[B2GP-PLYP-D3(BJ)//ωB97X-D3(BJ)] gaseous GaMe2(NCO), name: (isocyanato)dimethylgallium (remark: not checked against measurements): vertical IP = 10.04 eV, first adiabatic ionization energy = 9.34 eV, AEA = 0.51 eV, vertical detachment energy (VDE) of the anion = 1.53 eV
[r2SCAN] [1-100](22-41) STGB of hcp Ru: radius of the largest interstitial hole, to the nearest nucleus = 2.04 angstrom
[r2SCAN] amorphous In-Ga-Zn-O (In:Ga:Zn = 3:1:1), In atom (with a share of the trapped electrons; neighbours O at 2.08, 2.14, 2.23 and 2.28 Å; nearest metal In at 2.76 Å; 2.11 Å from the defect) at an O vacancy holding one H (charge -1; as H on metal; the missing O was bonded to 2 In and 1 Zn; nearest metals In at 1.6 Å, In at 2.1 Å, In at 2.2 Å, Zn at 2.6 Å and Zn at 3.1 Å) (remark: a learned potential made the glass; it may ionize in a larger cell; metals trap two of the electrons, and in HSE06 such forms are almost never as stable as charge +1): ns(defect) − ns(no defect) within the same atom's sphere = 0.12
[LDA] orthorhombic Pca2_1 HfO2 with Y and Sc on 6.25% and 6.25% of the cation sites and compensating V_O on 3.12% of the O sites, stress-free, one quasi-random Hf28Y2Sc2O62 cell (remark: not checked against measurements): cell length a = 5.181 angstrom, lattice constant b = 4.991 angstrom, c-axis length = 5.038 angstrom
[scalar-relativistic CCSD(T)] isolated neutral Mg–Nb atom pair, lowest electronic state found, head-on collision, by centre-of-mass energy (remark: not checked against measurements; less sure, as one determinant describes the pair poorly): closest-approach distance at 300 eV = 0.719 angstrom
[r²SCAN+rVV10] Mo(110) with 3.6 O per nm² on its terrace, etch step *MoO + *O → MoO2(g) (the Mo is an adatom, and takes O from the terrace), 1.12 nm² cell: transition-state Bader charge of the reacting O atom = -1.15 e
[r²SCAN with semicore states] am-Ga2O3, O atom (bonded to 3 Ga at 1.83 to 1.95 Å) (the higher in coupling of 2 such), defect-free, quenched sample 1 (remark: such values missed their lab check; a learned potential made the glass): oxygen-17 quadrupolar coupling C_Q = 4.42 MHz
[ωB97M-V without VV10//ωB97X-D3(BJ)] gaseous GaMe2(OtBu), name: (tert-butoxo)dimethylgallium: magnitude of the dipole moment = 1.38 D